DFT results

Calculations on the reaction O-H* + Sn(tBu)(NMe2)3 → O-Sn(tBu)(NMe2)2* + HNMe2 (first ligand exchange) on hydroxylated bixbyite In2O3(111) surface with a bridging OH density of 3.4 nm⁻² (in-plane supercell area 1.78 nm²) with RPBE//r2SCAN+rVV10 (remark: r2SCAN+rVV10 missed its lab check on barriers; the path ends above the lowest product, and the step's own rise may be far lower) yield an overall activation energy, largest rise from any state to a later one, with desorption included of 1.34 eV.

Calculations on B diffusion toward the bulk at the Ru(10-11) surface (boron at 1.5 atoms per nm², moving from its lowest energy minimum at depths up to 2.15 Å to its lowest at depths of 2.15 to 4.3 Å) with RPBE on rescaled rev-vdW-DF2 geometries (remark: not checked against measurements; a host atom moved far off its site) yield a ZPE-uncorrected overall barrier of 2.16 eV.

Calculations on outward migration of nitrogen at the Mo(321) stepped surface (adsorbed nitrogen at 5.4 atoms per nm² (3 per cell), only the most loosely bound atom below the surface, moving from its most favorable site between 2.15 and 4.3 Å deep to the most favorable one at most 2.15 Å deep) with BEEF-vdW on rescaled rev-vdW-DF2 geometries (remark: not checked against measurements; a whole plane shifted sideways, so it may depend on the slab's size) yield a ZPE-uncorrected overall barrier of 1.08 eV.

Calculations on the reaction O-H* + SiH(NMe2)3 → O-SiH(NMe2)2* + HNMe2 (first ligand exchange) on hydroxylated monoclinic HfO2(-111), with 2.3 terminal OH and 2.3 bridging OH per nm² (A_cell = 1.31 nm²) with rev-vdW-DF2//r2SCAN+rVV10 (remark: r2SCAN+rVV10 missed its lab check on barriers; a higher saddle may lie on the way; includes a rearrangement after desorption) yield an overall activation energy (maximum energy increase from any state to any later state, including desorption) of 0.48 eV.

Calculations on the etch step (*Ge)3GeH + F(g) → (*Ge)3Ge• + HF(g) (F• taking H) on Ge(111) with a monolayer of H (one on each outermost Ge atom) (A_cell = 1.25 nm²) with HSE06-D3(BJ)//r2SCAN+rVV10 (remark: this method missed its lab check on barriers; a lower path may exist; a state is metallic, and so sensitive to the k-mesh; its electronic state is in doubt; no saddle was found; semilocal DFT tends to lower or remove radicals' barriers) yield an overall activation energy (maximum energy rise from any state to any later state, desorption included) of 0.00 eV.

With HSE06-D3(BJ)//r2SCAN+rVV10, we obtain for the ligand transfer F* + SiHCl(CH3)2 → Cl* + SiHF(CH3)2, which hands Cl to a top Al atom (originally bonded to 6 F) on α-AlF3(01-12) at its sixfold site (1.92 nm² cell) (remark: r2SCAN+rVV10 missed its lab check on barriers; a lower path may exist; a more strongly bound state lies off this path; the barrier may be largely the molecule's release from another site; the saddle may be that of another motion) an overall energy barrier, desorption included (largest energy rise from any state to any later state) of 1.46 eV.

Calculations on the etch step *Al + *OH + HBr(g) → *Al-Br + H2O(g) (HBr turning OH into H2O) on hydroxylated α-Al2O3(0001) with 5.1 terminal and 5.1 bridging OH per nm² (A_cell = 1.37 nm²) with RPBE//r2SCAN+rVV10 (remark: not checked against measurements; a barrierless path may exist; a better way to the gas may need less; a higher saddle may lie on the way; other bonds change too; the saddle covers only a later part of the step) yield an overall activation energy (maximum energy rise from any state to any later state, desorption included) of 0.43 eV.

Calculations on F migration toward the Si-terminated (011) face of IrSi from below (axes b < a < c, weakest-bound atom of a 5.1 F atoms/nm² adlayer (4 per cell), rest left on the surface, from its most stable site within 2.15 Å below the surface to its most stable surface site) with BEEF-vdW on rescaled rev-vdW-DF2 geometries (remark: not checked against measurements; a host atom moved far off its site; a lower route may have been missed) yield a ZPE-uncorrected overall barrier of 1.63 eV.

With HSE06-D3(BJ)//r2SCAN+rVV10, we obtain for the reaction O-H* + Sn(NMe2)4 → O-Sn(NMe2)3* + HNMe2 (first ligand exchange) on hydroxylated monoclinic ZrO2(-111), with 2.3 terminal OH, 2.3 bridging OH and 2.3 H2O per nm² (1.33 nm² cell) (remark: r2SCAN+rVV10 missed its lab check on barriers; a barrierless path may exist; a lower path may exist; the path ends above the lowest product, and the step's own rise may be far lower) an overall activation energy, largest rise from any state to a later one, with desorption included of 0.91 eV.

With r2SCAN+rVV10, we obtain for the ligand transfer F* + HBr → Br* + HF, which hands Br to the added Zr atom (originally bonded to 6 F) on β-ZrF4(100) with one added ZrF4 unit (1.54 nm² slab cell) (remark: this method missed its lab check on barriers; a more strongly bound state lies off this path) an overall energy barrier, desorption included (largest energy rise from any state to any later state) of 0.79 eV.

With BEEF-vdW on rescaled rev-vdW-DF2 geometries, we obtain for S migration toward the interior of iridium at its stepped (211) surface (1.4 S atoms per nm², from the lowest-energy adsorption site to the lowest-energy subsurface site at depth ≤ 2.15 Å) (remark: not checked against measurements; the saddle leads to a state with a displaced host atom) a ZPE-uncorrected overall barrier of 4.11 eV.

Calculations on the etch step (*O)2SiF2 + HF(g) + H2O(g) → (*O)SiF3 + *OH + H2O(g) (HF breaking the Si-O back bond, with H2O as the proton's relay; once the site has reacted with 2 HF) on bare α-quartz SiO2(0001), closed by siloxane bridges (1.44 nm² cell) with r2SCAN+rVV10 (remark: this method missed its lab check on barriers; a better way to the gas may need less) yield an overall activation energy (maximum energy rise from any state to any later state, desorption included) of 0.65 eV.

With r2SCAN+rVV10 on rescaled rev-vdW-DF2 geometries, we obtain for outward diffusion of H at the Cu(100) surface (the most weakly bound atom of an adsorbed layer of 10.2 H atoms/nm² (6 per cell), with the others left on the surface, from its most stable site up to 2.15 Å deep to that on the surface) (remark: not checked against measurements; a host atom moved far off its site; metastable, as a structure with another adatom moved lies lower; the saddle leads to a state with another adatom moved) a ZPE-uncorrected overall barrier of 0.00 eV.

Calculations on the reaction Si-H* + Al(acac)3 → Si-Al(acac)2* + Hacac (ligand exchange on a hydrogen-ended surface) on H-saturated Si(100)-2×1 (two H per dimer, one on each Si) (A_cell = 1.18 nm²) with r2SCAN+rVV10 (remark: not checked against measurements; crowded by its periodic images; includes a rearrangement after desorption) yield an overall activation energy (maximum energy increase from any state to any later state, including desorption) of 2.44 eV.

With r2SCAN+rVV10 on rescaled rev-vdW-DF2 geometries, we obtain for inward transport of atomic fluorine at the ScSi (010) facet terminated by scandium (c shortest, b longest axis, 1.7 F nm⁻², surface minimum → subsurface minimum no more than 2.15 Å deep) (remark: not checked against measurements; the saddle leads to a state with a displaced host atom) a ZPE-uncorrected overall barrier of 3.76 eV.

Calculations on the ligand transfer F* + Hhfac → hfac* + HF, which hands hfac to a top Ga atom (originally bonded to 3 F and 2 O) on fluorinated β-Ga2O3(010) with 11.6×10¹⁴ F/cm² (1.37 nm² slab cell) with rev-vdW-DF2//r2SCAN+rVV10 (remark: r2SCAN+rVV10 missed its lab check on barriers; a lower path may exist; a more strongly bound state lies off this path; the surface is metastable, as it has a lower form) yield an overall energy barrier, desorption included (largest energy rise from any state to any later state) of 0.84 eV.

Calculations on H migration toward the interior of rhodium at its stepped (211) surface (9.9 H/nm² (7/cell), weakest-bound adatom, surface → subsurface (≤ 2.15 Å deep), most stable site of each, rest on the surface) with RPBE on rescaled rev-vdW-DF2 geometries (remark: not checked against measurements; the saddle leads to a state with another adatom moved) yield a ZPE-uncorrected overall barrier of 0.69 eV.

With r2SCAN+rVV10 on rescaled rev-vdW-DF2 geometries, we obtain for N diffusion into the Co/Si-terminated CoSi(100) surface (nitrogen at 1.3 atoms per nm², moving from its lowest energy minimum at depths up to 2.15 Å to its lowest at depths of 2.15 to 4.3 Å) (remark: not checked against measurements; the slab may have a lower magnetic state; a lower route may have been missed) a ZPE-uncorrected overall barrier of 1.93 eV.

Calculations on the ligand transfer F* + Zn(C2H5)2 → C2H5* + ZnF(C2H5), which hands C2H5 to a top Li atom (originally bonded to 5 F) on LiF(100) (1.18 nm² slab cell) with HSE06-D3(BJ)//r2SCAN+rVV10 (remark: r2SCAN+rVV10 missed its lab check on barriers; a higher saddle may lie on the way; no saddle was found) yield an overall energy barrier, desorption included (largest energy rise from any state to any later state) of 3.13 eV.

Calculations on the ligand transfer F* + AlCl3 → Cl* + AlFCl2, which hands Cl to a top In atom (originally bonded to 6 F) on InF3(01-12) (1.17 nm² slab cell) with rev-vdW-DF2//r2SCAN+rVV10 (remark: r2SCAN+rVV10 missed its lab check on barriers; a higher saddle may lie on the way; a lower path may exist; a more strongly bound state lies off this path) yield an overall energy barrier, desorption included (largest energy rise from any state to any later state) of 1.63 eV.

With RPBE//r2SCAN+rVV10, we obtain for the ligand transfer F* + SiCl4 → Cl* + SiFCl3, which hands Cl to a top Zn atom (originally bonded to 5 F) on ZnF2(110) (1.65 nm² slab cell) (remark: r2SCAN+rVV10 missed its lab check on barriers; a more strongly bound state lies off this path) an overall energy barrier, desorption included (largest energy rise from any state to any later state) of 1.04 eV.

With BEEF-vdW on rescaled rev-vdW-DF2 geometries, we obtain for N out-diffusion at the Al/Ni-terminated NiAl(110) surface (adsorbed nitrogen at 5.7 atoms per nm² (4 per cell), only the most loosely bound atom below the surface, moving from its most favorable site between 2.15 and 4.3 Å deep to the most favorable one at most 2.15 Å deep) (remark: not checked against measurements) a ZPE-uncorrected overall barrier of 0.10 eV.

With r2SCAN+rVV10, we obtain for the etch step *Ga + *OH + HF(g) + H2O(g) → *Ga-F + H2O(g) + H2O(g) (HF turning OH into H2O, with H2O as the proton's relay) on GaN(0001), with OH on three in four of the top Ga atoms and H2O on the rest (1.05 nm² cell) (remark: not checked against measurements; a barrierless path may exist; a higher saddle may lie on the way; a lower path may exist; other bonds change too; the polar slab has an unscreened field; the surface is metastable, as it has a lower form) an overall energy barrier, desorption included (largest energy rise from any state to any later state) of 1.18 eV.

Calculations on the ligand transfer F* + Hacac → acac* + HF, which hands acac to a top Sc atom (originally bonded to 6 F) on ScF3(100) at its sixfold site (1.62 nm² cell) with RPBE//r2SCAN+rVV10 (remark: r2SCAN+rVV10 missed its lab check on barriers; a higher saddle may lie on the way; a lower path may exist; a more strongly bound state lies off this path; the barrier may be largely the molecule's release from another site; the saddle covers only part of the step) yield an overall energy barrier, desorption included (largest energy rise from any state to any later state) of 1.18 eV.

Calculations on B diffusing outward at the Nb(110) surface (1.6 B/nm², subsurface (≤ 2.15 Å deep) → surface, most stable site of each) with r2SCAN+rVV10 on rescaled rev-vdW-DF2 geometries (remark: not checked against measurements) yield a ZPE-uncorrected overall barrier of 0.95 eV.

With r2SCAN+rVV10 on rescaled rev-vdW-DF2 geometries, we obtain for Si diffusing outward at the Pt(111) surface (2.1 Si/nm², subsurface (≤ 2.15 Å deep) → surface, most stable site of each) (remark: not checked against measurements; metastable, as a structure with a displaced host atom lies lower; a lower route may have been missed; a lower minimum on the inner side makes the barrier from there higher; the saddle leads to a state with a displaced host atom) a ZPE-uncorrected overall barrier of 0.54 eV.

Calculations on O diffusing outward at the Pd(111) surface (least tightly bound of 6 adsorbed O per cell (10.1 per nm²), returning to its most stable surface site from its most stable site up to 2.15 Å below, with the others kept on the surface) with r2SCAN+rVV10 on rescaled rev-vdW-DF2 geometries (remark: not checked against measurements; a host atom moved far off its site; metastable, as a structure with a displaced host atom lies lower; the highest saddle may be that of a move along the surface; the saddle leads to a state with another adatom moved) yield a ZPE-uncorrected overall barrier of 0.94 eV.

Calculations on inward transport of F at the Si-terminated hexagonal MoSi2(10-11) surface (5.6 F/nm² (4/cell), weakest-bound adatom, surface → subsurface (≤ 2.15 Å deep), most stable site of each, rest on the surface) with RPBE on rescaled rev-vdW-DF2 geometries (remark: not checked against measurements; the saddle leads to a state with another adatom moved) yield a ZPE-uncorrected overall barrier of 5.20 eV.

Calculations on the reaction N-H* + N-AlCl2* → (N)2AlCl* + HCl (later ligand exchange; following N-H* + AlCl3 → N-AlCl2* + HCl; the grafted Al is bonded to one N and two NH2 of the surface) on AlN(10-10), with one NH2 on each top Al and one H on each top N (0.93 nm² cell) with HSE06-D3(BJ)//r2SCAN+rVV10 (remark: r2SCAN+rVV10 missed its lab check on barriers; may be largely strain; other bonds change too; the path ends above the lowest product, and the step's own rise may be far lower; the saddle may be that of another motion) yield an overall activation energy, largest rise from any state to a later one, with desorption included of 3.25 eV.

With r2SCAN+rVV10 on rescaled rev-vdW-DF2 geometries, we obtain for O out-diffusion at the Si/Ti-terminated Ti5Si3(0001) surface (2.1 O/nm², most stable site at 2.15–4.3 Å depth → most stable site at depth ≤ 2.15 Å) (remark: not checked against measurements; the slab may have a lower magnetic state) a ZPE-uncorrected overall barrier of 2.84 eV.

With BEEF-vdW on rescaled rev-vdW-DF2 geometries, we obtain for F diffusion toward the bulk at the W(100) surface (1.2 F atoms per nm², from the lowest-energy adsorption site to the lowest-energy subsurface site at depth ≤ 2.15 Å) (remark: not checked against measurements) a ZPE-uncorrected overall barrier of 7.10 eV.

Calculations on the ligand transfer F* + Ga(CH3)3 → CH3* + GaF(CH3)2, which hands CH3 to a top Mg atom (originally bonded to 5 F) on MgF2(110) (1.58 nm² slab cell) with ωB97M-V//r2SCAN+rVV10 (remark: r2SCAN+rVV10 missed its lab check on barriers; a higher saddle may lie on the way; a lower path may exist; no saddle was found; the ligand ends on another atom) yield an overall energy barrier, desorption included (largest energy rise from any state to any later state) of 2.64 eV.